Computed values

| Formula | Symmetry | Case | Method | Remark | Result |
|---|---|---|---|---|---|
| CdMgTe$_2$ | R3m | (11$\bar{2}$0)-oriented surface, film 11.4 angstroms in thickness | HSE12 | - | computed E$_{gap}$ 2.83 eV |
| GeSi$_4$ | I4$_1$/amd | (001)-oriented surface, 20.5 Å film with H-terminated surfaces | LAK | - | electron affinity 3.71 eV |
| As$_4$Ga$_4$InP | Imm2 | (010)-oriented surface, film 4.0 angstroms in thickness | PBEsol+D3 | - | electron affinity 3.67 eV |
| CoNi$_7$ | P$\bar{6}$m2 | Fe$_\text{Ni}$ (site 1 of 3), substituted fraction x = 1/21 | HSE06 | - | density of states within about 0.4 eV of the Fermi energy 0.356 states/eV per atom; DOS spin polarization near E$_F$ -47.71 %; cell spin magnetic moment 24.64 μB; largest local spin magnetic moment μ$_{spin}$ 3.388 μB |
| SrZrO3 | Pnma | Bi substituting for Zr, 1 in 8 | B3PW91 | doubtful | cell spin magnetic moment 0.500 μB; largest local spin magnetic moment μ$_{spin}$ 0.107 μB |
| MoW$_2$ | Cmcm | (001)-oriented surface, film 11.1 angstroms in thickness | LDA | doubtful | density of states within about 0.2 eV of the Fermi energy 0.724 states/eV per atom |
| Br$_4$Te | C2/c | v$_\text{Br}^{0}$ (2-fold site), 30-atom simulation cell, Te-rich chemical potentials | PET-OMat-S+D3(BJ) (machine-learned potential) | - | E$_f$ 0.96 eV |
| Co$_2$O$_7$P$_2$ | P2$_1$/c | (010)-oriented surface, film 14.5 angstroms in thickness | MS-PBEl | not the ground state | largest local spin magnetic moment μ$_{spin}$ 2.736 μB |
| HfSe$_8$Ta$_2$Zr | Cm | - | r²SCAN | - | density of states within about 0.4 eV of the Fermi energy 0.385 states/eV per atom |
| Br$_3$NiRb | P6$_3$/mmc | (10$\bar{1}$0)-oriented surface, film 6.3 angstroms in thickness | GGA-PBEsol | not the ground state | magnetization M 0.40 μB/atom |
| Ca2AgGa3Al4 | C222 | Si substituting for Ga (4-fold site), 1 in 9 | rMS-RPBEl | doubtful: it includes the strain energy of another functional's geometry | substitution energy 0.37 eV |
| Al$_3$AsGa$_3$P$_5$ | P1 | - | DSH | - | computed E$_{gap}$ 2.36 eV |